First-principles data

tetragonal FePd in I4_1/amd, (001) biaxial strain, ε = +1% by r²SCAN -> net spin moment 1.8 Bohr magnetons per atom; vs measured: unstrained FePd (disordered fcc, Fm-3m): saturation moment per atom = 1.5 μB (298 K, atomically disordered)